Calculated properties

Calculations on tetragonal InHg2CuS4 (I-42m) with r²SCAN yield a density of 6.25 g/cm³, an energy above competing phases of 15 meV/atom and a cohesive energy of 2.80 eV/atom.

With r²SCAN, we obtain for monoclinic SrN3Cl (P21/m) a density of 3.23 g/cm³, an energy above competing phases of 28 meV/atom and a cohesive energy of 4.52 eV/atom.

Calculations on triclinic Al7InMgLa7O24 (P1) with r²SCAN yield a density of 6.22 g/cm³, an energy above competing phases of 92 meV/atom, a cohesive energy of 6.46 eV/atom and a states at Fermi level of 0.29 per eV per atom.

Calculations on orthorhombic Sb7O6F9 (Aem2) with r²SCAN yield a density of 4.93 g/cm³, an energy above competing phases of 57 meV/atom and a cohesive energy of 3.90 eV/atom.

Calculations on cubic V5Ca3O12 (Ia-3d) with r²SCAN yield a density of 3.95 g/cm³, an energy above competing phases of -10 meV/atom and a cohesive energy of 6.13 eV/atom.

With r²SCAN, we obtain for Sc5Se2 (C2/c) a density of 4.12 g/cm³, an energy above competing phases of 78 meV/atom, a cohesive energy of 4.57 eV/atom and a states at Fermi level of 0.94 per eV per atom.

With r²SCAN, we obtain for half-Heusler SnInLi (F-43m) a density of 5.28 g/cm³, an energy above competing phases of 36 meV/atom, a cohesive energy of 2.68 eV/atom and a states at Fermi level of 0.04 per eV per atom.

With HSEsol, we obtain for triclinic Hg4SrCs7Ge4Te16 (P1) a density of 6.02 g/cm³ and an energy above competing phases of 52 meV/atom.

Calculations on Ag4TeSe5 (P-1) with r²SCAN yield a density of 6.79 g/cm³, an energy above competing phases of 56 meV/atom and a cohesive energy of 2.68 eV/atom.

Calculations on Rh2ZnGe (Fm-3m) with r²SCAN yield a density of 10.60 g/cm³, an energy above competing phases of 49 meV/atom, a cohesive energy of 4.58 eV/atom and a states at Fermi level of 0.35 per eV per atom.

With r²SCAN, we obtain for alpha-alumina a density of 3.99 g/cm³, an energy above competing phases of -313 meV/atom and a cohesive energy of 6.45 eV/atom. When Al2O3 (R-3c) is measured, the density is 3.98 g/cm³ (sapphire, 293 K) and the cohesive energy is 6.342 eV per atom (hexagonal, 0 K).

Calculations on rhombohedral La2C (R-3m) with GGA-PBEsol yield a density of 6.04 g/cm³, an energy above competing phases of -20 meV/atom and a states at Fermi level of 0.64 per eV per atom.

With r2SCAN+rVV10, we obtain for monoclinic Bi3SbTe6 (P21/m) a density of 7.07 g/cm³, an energy above competing phases of 43 meV/atom and a cohesive energy of 2.74 eV/atom.

Calculations on BaAg3Zn2 (P6/mmm) with r2SCAN+rVV10 yield a density of 7.82 g/cm³, an energy above competing phases of 34 meV/atom, a cohesive energy of 2.69 eV/atom and a states at Fermi level of 0.47 per eV per atom.

Calculations on triclinic Dy2Te4SO14 (P-1) with HSE06+D3 yield a density of 6.23 g/cm³ and an energy above competing phases of -9 meV/atom.

With r2SCAN+rVV10, we obtain for rhombohedral NbBiBa2O6 (R-3) a density of 7.15 g/cm³, an energy above competing phases of 18 meV/atom and a cohesive energy of 5.85 eV/atom.

Calculations on trigonal Zn2CaF6 (P-31m) with r²SCAN yield a density of 4.05 g/cm³, an energy above competing phases of 17 meV/atom and a cohesive energy of 4.25 eV/atom.

Calculations on monoclinic Rh8MnSr7Te8O48 (C2) with r²SCAN yield a density of 5.50 g/cm³, an energy above competing phases of 45 meV/atom and a cohesive energy of 4.53 eV/atom.

With r²SCAN, we obtain for tetragonal FeMoTa6 (I4/mmm) a density of 15.29 g/cm³, an energy above competing phases of 37 meV/atom, a cohesive energy of 7.31 eV/atom and a states at Fermi level of 0.69 per eV per atom.

Calculations on Ti4NbC4N (C2/m) with r²SCAN yield a density of 5.62 g/cm³, a cohesive energy of 7.18 eV/atom and a states at Fermi level of 0.279 per eV per atom.

With r²SCAN, we obtain for cubic Ga26WAs27 (F-43m) a density of 5.42 g/cm³, an energy above competing phases of 52 meV/atom and a cohesive energy of 3.34 eV/atom.

With r2SCAN+rVV10, we obtain for W5Si3 (I4/mcm) a density of 14.67 g/cm³, an energy above competing phases of 21 meV/atom, a cohesive energy of 7.22 eV/atom and a states at Fermi level of 0.46 per eV per atom. Experimentally, it has a density of 14.4 g/cm³ (298 K).

Calculations on monoclinic Sc6ZnS4 (C2/m) with r²SCAN yield a density of 3.65 g/cm³, an energy above competing phases of 85 meV/atom, a cohesive energy of 4.95 eV/atom and a states at Fermi level of 0.47 per eV per atom.

Calculations on hexagonal Pt3Pd2Sr (P6/mmm) with r²SCAN yield a density of 13.24 g/cm³, an energy above competing phases of -12 meV/atom, a cohesive energy of 5.07 eV/atom and a states at Fermi level of 0.59 per eV per atom.

Calculations on rhombohedral TiZr3C4 (R-3m) with r²SCAN yield a density of 6.21 g/cm³, an energy above competing phases of 47 meV/atom, a cohesive energy of 7.48 eV/atom and a states at Fermi level of 0.13 per eV per atom.

Calculations on Er4SiTe3 (Cmmm) with r²SCAN yield a density of 8.17 g/cm³, an energy above competing phases of 7 meV/atom and a states at Fermi level of 0.38 per eV per atom.

With r²SCAN, we obtain for orthorhombic AlY4Se2 (Cmcm) a density of 4.85 g/cm³, an energy above competing phases of 34 meV/atom, a cohesive energy of 4.87 eV/atom and a states at Fermi level of 0.65 per eV per atom.

With r2SCAN+rVV10, we obtain for tetragonal Sn4In8TiMg3As16 (I-4m2) a density of 5.08 g/cm³, an energy above competing phases of 53 meV/atom and a cohesive energy of 3.30 eV/atom.

With r2SCAN+rVV10, we obtain for monoclinic ZnNa3F6 (P21/c) a density of 3.44 g/cm³, an energy above competing phases of -1 meV/atom and a cohesive energy of 3.65 eV/atom.

With r²SCAN, we obtain for orthorhombic MoBiO4 (Cmcm) a density of 7.54 g/cm³, an energy above competing phases of 8 meV/atom, a cohesive energy of 5.04 eV/atom and a states at Fermi level of 0.19 per eV per atom.

Calculations on YZrSn (P4/nmm) with GGA-PBEsol yield a density of 6.54 g/cm³, an energy above competing phases of -2 meV/atom and a states at Fermi level of 0.90 per eV per atom.

With r²SCAN, we obtain for cubic Ag32HfY31 (Im-3m) a density of 7.00 g/cm³, an energy above competing phases of 11 meV/atom, a cohesive energy of 3.84 eV/atom and a states at Fermi level of 0.59 per eV per atom.